First-principles data

We ran r2SCAN+rVV10 on the (110) ZnIn2SnN4 surface [I-42m, no. 121] and found that its surface energy is 1.80 J/m².
When the (101) TaNb2B4 surface [Immm, no. 71] is calculated with DFT (r2SCAN), the surface energy is 2.90 J/m².
When the (100) Ba3HfSn2O9 surface [P4/mmm, no. 123] is calculated with DFT (r2SCAN), the surface energy is 1.21 J/m².
We ran DFT (r2SCAN) on the (02-21) surface of TaNi4Be [R3m] (no spin) and found that its surface energy is 2.70 J/m².
We ran DFT (r2SCAN) on the (110) Be4TeO7 surface [F-43m, no. 216] and found that its surface energy is 1.28 J/m².
When the (101) BiSeCl surface [Pnma, no. 62] is calculated with DFT (r2SCAN), the surface energy is 0.12 J/m².
When the (111) W3GaSi5 surface [C2, no. 5] is calculated with DFT (r2SCAN), the surface energy is 2.09 J/m².
When the (10-4) surface of Ti3BN [P21/m] is calculated with DFT (r2SCAN), the surface energy is 2.60 J/m².